Simulation summary

When F on O's site in MgZnO2 in R-3m is calculated with HSE06, the E(+/0) - E_VBM is 4.45 eV and the E_CBM - E(+/0) is 0.02 eV. We ran DD-RSH-CAM on a Cd vacancy (V(Cd)) in Cd2GeSiP4 in I-4, #82 (2c position, (x, y, z) = (0, 0.5, 0.25)) (remark: further charges may be stable) and found that its E(4+/2+) - E_VBM is 0.12 eV, its E_CBM - E(4+/2+) is 1.97 eV, its E(2+/-) - E_VBM is 0.39 eV, its E_CBM - E(2+/-) is 1.70 eV, its E(-/2-) - E_VBM is 0.60 eV and its E_CBM - E(-/2-) is 1.49 eV. We ran DD-RSH-CAM on Mg on the Al site (Mg(Al)) in Al4SiO8 in C2/m, #12 (lattice site 4i, frac. coords [0.24, 0, 0.64]) (remark: further charges may be stable) and found that its E(0/-) - E_VBM is 2.51 eV and its E_CBM - E(0/-) is 6.38 eV. We ran r²SCAN with HSE06 band edges on a vanadium vacancy (Vac(V)) in Ag2VO2(AsO4) in P-1, #2 (remark: further charges may be stable) and found that its E(4-/5-) - E_VBM is 2.33 eV and its E_CBM - E(4-/5-) is 0.57 eV. We ran PBE0 on Lu on the Hf site neighboring Si on the Hf site (Lu(Hf)–Si(Hf)) in baddeleyite-type HfO2 and found that its E(0/-) - E_VBM is 1.36 eV. When a Sn vacancy (V(Sn)) in cassiterite (SnO2) is calculated with HSE06 (remark: v_Sn(-4) may not be converged; v_Sn can rearrange into a lower defect), the E(3-/4-) - E_VBM is 2.45 eV and the E_CBM - E(3-/4-) is 0.39 eV. When a Cl vacancy (V(Cl)) in GaTeCl in Pnnm, #58 is calculated with DD-RSH-CAM, the E(+/0) - E_VBM is 1.94 eV, the E_CBM - E(+/0) is 1.66 eV, the E(0/-) - E_VBM is 2.09 eV and the E_CBM - E(0/-) is 1.51 eV. When P on Si's site in Ag4SiO4 in P42/n is calculated with HSE06 (remark: further charges may be stable), the E(+/0) - E_VBM is 1.71 eV and the E_CBM - E(+/0) is 0.14 eV. We ran HSE06 on an O vacancy (V(O)) in BiGaTeO6 in P312, #149 (remark: further charges may be stable) and found that its E(2+/0) - E_VBM is 1.26 eV and its E_CBM - E(2+/0) is 2.32 eV. We ran r²SCAN with HSE06 band edges on Al on the Zn site (Al(Zn)) in kesterite Cu2ZnSnSe4 in I-4, #82 and found that its E(+/0) - E_VBM is 0.77 eV and its E_CBM - E(+/0) is 0.01 eV. We ran HSE06 on Sn on the In site (Sn(In)) in AgInTeS in Cc, #9 and found that its E(+/0) - E_VBM is 1.13 eV and its E_CBM - E(+/0) is 0.02 eV. When Li on the Hg site (Li(Hg)) in cinnabar-type HgTe is calculated with HSE06, the E(+/-) - E_VBM is 0.15 eV and the E_CBM - E(+/-) is 0.80 eV.